{"compound": "ordered Cd0.25Mg0.75Se", "space_group": "#166", "method": "hybrid DFT (HSE06)", "computed bandgap [eV]": 1.88}
{"compound": "YSi2NbO8", "space_group": "#119", "method": "hybrid DFT (HSE06)", "computed bandgap [eV]": 4.24}